Computed values

According to r2SCAN, the C54-TiSi₂(001)/C54-TiSi₂(001) interface containing S at an areal density of 6.8 × 10¹⁴ atoms/cm² (listed from the bottom up, close-packed rows parallel, with a the shortest axis and c the longest) (remark: an idealized interface; a lower structure may exist) has a net Bader charge per unit area of the S of -8.7 e/nm².